First-principles data

When Ni5O8 (Imm2, No. 44) is calculated with r2SCAN+U, the bulk modulus K is 151 GPa.
We ran r2SCAN+rVV10 on Ag3PtMg3Li (R-3m, No. 166) and found that its bulk modulus K is 82 GPa.
When GeN (Cmc21, No. 36) is calculated with DFT (r2SCAN), the bulk modulus K is 132 GPa.
We ran r2SCAN+rVV10 on Ag2SeO3 (P21/c) and found that its bulk modulus K is 58 GPa.
We ran r2SCAN+rVV10 on Zn3Mg2O8H8Br4Cl2 (P-1, No. 2) and found that its bulk modulus K is 26 GPa.
We ran DFT (r2SCAN) on Bi2TeSe2 (R3m) and found that its bulk modulus K is 22 GPa.
We ran DFT (r2SCAN) on SnGa2ZnN4 (I-42m, No. 121) and found that its bulk modulus K is 173 GPa.
We ran r2SCAN+rVV10 on SnSb5Te4 (I4/mmm, No. 139) and found that its bulk modulus K is 53 GPa.
When SnGe2O6 (P-31m, No. 162) is calculated with DFT (r2SCAN), the bulk modulus K is 232 GPa.
When TiOBrF (Cmcm, No. 63) is calculated with r2SCAN+rVV10, the bulk modulus K is 46 GPa.
We ran DFT (r2SCAN) on Mo2O11P2 (Fmm2, No. 42) and found that its bulk modulus K is 101 GPa.
When TaW2B (Cmcm) is calculated with DFT-PBEsol, the bulk modulus K is 314 GPa.
When La2NiBi6 (P-4m2) is calculated with DFT-PBEsol, the bulk modulus K is 58 GPa.
We ran r2SCAN+U on GaFeBP3O12 (P63, No. 173) and found that its bulk modulus K is 79 GPa.
We ran DFT (r2SCAN) on antifluorite Mg2Ge (Fm-3m) and found that its bulk modulus K is 56 GPa. In the lab, Mg2Ge (Fm-3m) shows a bulk modulus of 54.6 GPa (Voigt average from measured stiffnesses).
When CdCa3 (P42/n, No. 86) is calculated with DFT-PBEsol, the bulk modulus K is 25 GPa.